Calculations on K2NaRhH6 (space group P-3m1) with DFT-LDA yield a calculated maximum bandgap in the neighbourhood of the Fermi energy of 2.814 eV and a calculated occupied-unoccupied gap of 2.814 eV.
With RS-DDH, we obtain for a neutral vacancy on the Y sublattice (site 3 of 3) in In2Sc2Y3N7 (space group Imm2) (periodic cell with 28 atoms) a calculated maximum bandgap in the neighbourhood of the Fermi energy of 1.345 eV, a calculated occupied-unoccupied gap of 0.000 eV, a net μ_spin per cell of 1 μ_B and a largest atomic spin magnetic moment of 0.384 μ_B.
Calculations on a neutral Ar interstitial in Ga2HgSe2Te2 (space group C2) (periodic cell with 35 atoms) with DD-r²SCANH yield a calculated maximum bandgap in the neighbourhood of the Fermi energy of 1.607 eV and a calculated occupied-unoccupied gap of 1.607 eV.
Calculations on substitutional Sb on the Zn site (next to 4 Te) in Zn5SSe2Te2 (space group I-4m2) (1 out of 15) with HSE06 hybrid DFT yield a calculated maximum bandgap in the neighbourhood of the Fermi energy of 0.624 eV, a calculated occupied-unoccupied gap of 0.476 eV, a net μ_spin per cell of 1 μ_B and a largest atomic spin magnetic moment of 0.361 μ_B.
Calculations on AcYTl2Se4 (space group P2/m) with r2SCAN meta-GGA yield a calculated maximum bandgap in the neighbourhood of the Fermi energy of 1.769 eV and a calculated occupied-unoccupied gap of 1.769 eV.
Calculations on a neutral Li vacancy (site 2 of 2) in LiFeO3 (space group P1) (30-atom cell) with HISS (remark: not the ground state; doubtful) yield a calculated maximum bandgap in the neighbourhood of the Fermi energy of 1.697 eV.
Calculations on a neutral vacancy on the O sublattice (site 2 of 4) in Cu2NaH2Se2O10 (space group C2/m) (periodic cell with 34 atoms) with HSE06 hybrid DFT (remark: doubtful) yield a calculated maximum bandgap in the neighbourhood of the Fermi energy of 1.267 eV.
Calculations on a neutral O interstitial in CaCdI4 (space group C2/m) (36-atom cell) with rev-vdW-DF2 yield a calculated maximum bandgap in the neighbourhood of the Fermi energy of 2.038 eV and a calculated occupied-unoccupied gap of 2.038 eV.